Simulation summary

## gaseous SiH3Et, name: ethylsilane
G0W0@ωB97X-D3(BJ)//ωB97X-D3(BJ) results
remark: not checked against measurements
BE of occupied level 8 (levels counted from the highest, degeneracies grouped): 20.8 eV
BE of occupied level 9 (levels counted from the highest, degeneracies grouped): 24.4 eV

## gaseous InCl3(PH3), name: trichloro(phosphine)indium
G0W0@ωB97X-D3(BJ)//ωB97X-D3(BJ) results
remark: not checked against measurements
BE of occupied level 8 (levels counted from the highest, degeneracies grouped): 23.7 eV
BE of occupied level 9 (levels counted from the highest, degeneracies grouped): 24.4 eV
BE of occupied level 10 (levels counted from the highest, degeneracies grouped): 25.5 eV
BE of occupied level 11 (levels counted from the highest, degeneracies grouped): 25.9 eV

## gaseous Zn(CH2SiMe3)Cl, name: chloro(trimethylsilylmethyl)zinc
G0W0@ωB97X-D3(BJ)//ωB97X-D3(BJ) results
remark: not checked against measurements
BE of occupied level 8 (levels counted from the highest, degeneracies grouped): 14.1 eV
BE of occupied level 9 (levels counted from the highest, degeneracies grouped): 14.6 eV
BE of occupied level 10 (levels counted from the highest, degeneracies grouped): 14.6 eV
BE of occupied level 11 (levels counted from the highest, degeneracies grouped): 15.7 eV
BE of occupied level 12 (levels counted from the highest, degeneracies grouped): 17.5 eV
BE of occupied level 13 (levels counted from the highest, degeneracies grouped): 17.6 eV

## gaseous GaCl2(NEt2), name: dichloro(diethylamido)gallium
G0W0@ωB97X-D3(BJ)//ωB97X-D3(BJ) results
remark: not checked against measurements
BE of occupied level 8 (levels counted from the highest, degeneracies grouped): 13.2 eV
BE of occupied level 9 (levels counted from the highest, degeneracies grouped): 13.5 eV
BE of occupied level 10 (levels counted from the highest, degeneracies grouped): 14.4 eV
BE of occupied level 11 (levels counted from the highest, degeneracies grouped): 14.4 eV
BE of occupied level 12 (levels counted from the highest, degeneracies grouped): 15.1 eV
BE of occupied level 13 (levels counted from the highest, degeneracies grouped): 15.3 eV